{"compound": "AgAl5", "space_group": "P2/m", "system": "(001) surface, 13.9 Å film", "method": "LDA", "vacuum work function [eV]": 4.20}
{"compound": "KYC4", "space_group": "C2/m, monoclinic", "system": "(010) face, t_film = 5.8 Å", "method": "PBE", "IP [eV]": 5.46}
{"compound": "ordered MgS0.6Se0.4", "space_group": "R3m, rhombohedral", "system": "(11-20) face, t_film = 8.2 Å", "method": "PBE", "theoretical bandgap [eV]": 3.01}
{"compound": "rock-salt BaS", "space_group": "Fm-3m", "system": "(110) surface, 11.2 Å film", "method": "revPBE+D3", "IP [eV]": 3.03, "measured": "BaS (cubic, Fm-3m): ionisation energy = 4.9 eV (298 K, photoelectric threshold)"}